Computed values

Calculations on CsRb2CuCl5 (cesium rubidium copper chloride) (I422) with r2SCAN+U+rVV10 yield a site-projected magnetic moment of Cu of 0.62 μ_B.